{"formula": "Ca3Mg2Ag3", "sg": "No. 193", "xc": "DFT-r2SCAN", "reflectivity at 450 nm [%]": 66, "reflectivity at 550 nm [%]": 73, "reflectivity at 633 nm [%]": 77, "reflectivity at 650 nm [%]": 76}
{"formula": "TiTa4Ir5", "sg": "No. 123", "xc": "DFT-r2SCAN", "reflectivity at 450 nm [%]": 56, "reflectivity at 550 nm [%]": 51, "reflectivity at 633 nm [%]": 46, "reflectivity at 650 nm [%]": 45}
{"formula": "LaAuGa", "sg": "No. 44", "xc": "DFT-r2SCAN", "reflectivity at 450 nm [%]": 52, "reflectivity at 550 nm [%]": 52, "reflectivity at 633 nm [%]": 54, "reflectivity at 650 nm [%]": 53}
{"formula": "Ti2MnCo", "sg": "No. 123", "xc": "DFT-r2SCAN", "reflectivity at 450 nm [%]": 59, "reflectivity at 550 nm [%]": 60, "reflectivity at 633 nm [%]": 59, "reflectivity at 650 nm [%]": 58}
{"formula": "Ta2CuSi", "sg": "No. 38", "xc": "DFT-r2SCAN", "reflectivity at 450 nm [%]": 45, "reflectivity at 550 nm [%]": 50, "reflectivity at 633 nm [%]": 54, "reflectivity at 650 nm [%]": 54}
{"formula": "TbRh2Ge2", "sg": "No. 139", "xc": "DFT-r2SCAN", "reflectivity at 450 nm [%]": 44, "reflectivity at 550 nm [%]": 50, "reflectivity at 633 nm [%]": 53, "reflectivity at 650 nm [%]": 54}
{"formula": "ScFe2RuC", "sg": "No. 123", "xc": "DFT-r2SCAN", "reflectivity at 450 nm [%]": 42, "reflectivity at 550 nm [%]": 46, "reflectivity at 633 nm [%]": 53, "reflectivity at 650 nm [%]": 53}
{"formula": "ScZr2Ru", "sg": "Imm2", "xc": "DFT-r2SCAN", "reflectivity at 450 nm [%]": 51, "reflectivity at 550 nm [%]": 55, "reflectivity at 633 nm [%]": 56, "reflectivity at 650 nm [%]": 56}
{"formula": "LaY2Se3", "sg": "No. 164", "xc": "r2SCAN+rVV10", "reflectivity at 450 nm [%]": 16, "reflectivity at 550 nm [%]": 47, "reflectivity at 633 nm [%]": 62, "reflectivity at 650 nm [%]": 65}
{"formula": "RuPdGa2", "sg": "No. 225", "xc": "DFT-r2SCAN", "reflectivity at 450 nm [%]": 43, "reflectivity at 550 nm [%]": 52, "reflectivity at 633 nm [%]": 45, "reflectivity at 650 nm [%]": 45}
{"formula": "Sr2Pt3AgBi4", "sg": "P-4m2", "xc": "r2SCAN+rVV10", "reflectivity at 450 nm [%]": 43, "reflectivity at 550 nm [%]": 40, "reflectivity at 633 nm [%]": 48, "reflectivity at 650 nm [%]": 51}
{"formula": "SrCu4Ga2", "sg": "No. 140", "xc": "DFT-r2SCAN", "reflectivity at 450 nm [%]": 45, "reflectivity at 550 nm [%]": 45, "reflectivity at 633 nm [%]": 61, "reflectivity at 650 nm [%]": 66}
{"formula": "CaCo2Ga2", "sg": "No. 139", "xc": "DFT-r2SCAN", "reflectivity at 450 nm [%]": 54, "reflectivity at 550 nm [%]": 55, "reflectivity at 633 nm [%]": 54, "reflectivity at 650 nm [%]": 56}
{"formula": "Au5GaBi", "sg": "P4/mmm", "xc": "DFT-r2SCAN", "reflectivity at 450 nm [%]": 62, "reflectivity at 550 nm [%]": 70, "reflectivity at 633 nm [%]": 73, "reflectivity at 650 nm [%]": 74}
{"formula": "ordered Hf0.25Zr0.75Mo2", "sg": "No. 160", "xc": "DFT-r2SCAN", "reflectivity at 450 nm [%]": 62, "reflectivity at 550 nm [%]": 65, "reflectivity at 633 nm [%]": 64, "reflectivity at 650 nm [%]": 64}
{"formula": "ScVB3", "sg": "No. 63", "xc": "DFT-r2SCAN", "reflectivity at 450 nm [%]": 50, "reflectivity at 550 nm [%]": 47, "reflectivity at 633 nm [%]": 49, "reflectivity at 650 nm [%]": 48}
{"formula": "CaRu2C2", "sg": "No. 70", "xc": "DFT-r2SCAN", "reflectivity at 450 nm [%]": 47, "reflectivity at 550 nm [%]": 50, "reflectivity at 633 nm [%]": 49, "reflectivity at 650 nm [%]": 49}
{"formula": "Pd6Au5Sb", "sg": "Immm", "xc": "DFT-r2SCAN", "reflectivity at 450 nm [%]": 51, "reflectivity at 550 nm [%]": 58, "reflectivity at 633 nm [%]": 63, "reflectivity at 650 nm [%]": 64}
{"formula": "Sc6AuAl5", "sg": "Cmmm", "xc": "DFT-r2SCAN", "reflectivity at 450 nm [%]": 51, "reflectivity at 550 nm [%]": 56, "reflectivity at 633 nm [%]": 58, "reflectivity at 650 nm [%]": 58}
{"formula": "Sc2Ni2Ge", "sg": "Immm", "xc": "DFT-r2SCAN", "reflectivity at 450 nm [%]": 48, "reflectivity at 550 nm [%]": 47, "reflectivity at 633 nm [%]": 50, "reflectivity at 650 nm [%]": 51}
{"formula": "La3PdAg3", "sg": "No. 44", "xc": "DFT-r2SCAN", "reflectivity at 450 nm [%]": 44, "reflectivity at 550 nm [%]": 48, "reflectivity at 633 nm [%]": 53, "reflectivity at 650 nm [%]": 55}
{"formula": "YPd2Ga2", "sg": "No. 139", "xc": "DFT-r2SCAN", "reflectivity at 450 nm [%]": 39, "reflectivity at 550 nm [%]": 64, "reflectivity at 633 nm [%]": 72, "reflectivity at 650 nm [%]": 73}
{"formula": "BaSrBi", "sg": "No. 216", "xc": "r2SCAN+rVV10", "reflectivity at 450 nm [%]": 36, "reflectivity at 550 nm [%]": 26, "reflectivity at 633 nm [%]": 23, "reflectivity at 650 nm [%]": 22}
{"formula": "Hf2MnPd", "sg": "No. 225", "xc": "DFT-r2SCAN", "reflectivity at 450 nm [%]": 47, "reflectivity at 550 nm [%]": 54, "reflectivity at 633 nm [%]": 56, "reflectivity at 650 nm [%]": 57}
{"formula": "CaGa6Al2", "sg": "No. 71", "xc": "DFT-r2SCAN", "reflectivity at 450 nm [%]": 73, "reflectivity at 550 nm [%]": 70, "reflectivity at 633 nm [%]": 67, "reflectivity at 650 nm [%]": 66}
{"formula": "SrNiGe2", "sg": "R-3m", "xc": "DFT-r2SCAN", "reflectivity at 450 nm [%]": 36, "reflectivity at 550 nm [%]": 41, "reflectivity at 633 nm [%]": 44, "reflectivity at 650 nm [%]": 44}
{"formula": "MgPdZn", "sg": "No. 63", "xc": "DFT-r2SCAN", "reflectivity at 450 nm [%]": 55, "reflectivity at 550 nm [%]": 69, "reflectivity at 633 nm [%]": 77, "reflectivity at 650 nm [%]": 78}
{"formula": "Ba3Zn2Sn7", "sg": "No. 65", "xc": "DFT-r2SCAN", "reflectivity at 450 nm [%]": 53, "reflectivity at 550 nm [%]": 59, "reflectivity at 633 nm [%]": 61, "reflectivity at 650 nm [%]": 62}
{"formula": "La2Pd4AuP3", "sg": "No. 115", "xc": "DFT-r2SCAN", "reflectivity at 450 nm [%]": 44, "reflectivity at 550 nm [%]": 42, "reflectivity at 633 nm [%]": 42, "reflectivity at 650 nm [%]": 43}
{"formula": "YRhPd2B", "sg": "No. 123", "xc": "DFT-r2SCAN", "reflectivity at 450 nm [%]": 51, "reflectivity at 550 nm [%]": 54, "reflectivity at 633 nm [%]": 50, "reflectivity at 650 nm [%]": 50}
{"formula": "CaYRh4Sn2", "sg": "P-6m2", "xc": "DFT-r2SCAN", "reflectivity at 450 nm [%]": 51, "reflectivity at 550 nm [%]": 52, "reflectivity at 633 nm [%]": 59, "reflectivity at 650 nm [%]": 59}
{"formula": "Zr2PTe2", "sg": "No. 166", "xc": "r2SCAN+rVV10", "reflectivity at 450 nm [%]": 39, "reflectivity at 550 nm [%]": 42, "reflectivity at 633 nm [%]": 39, "reflectivity at 650 nm [%]": 38}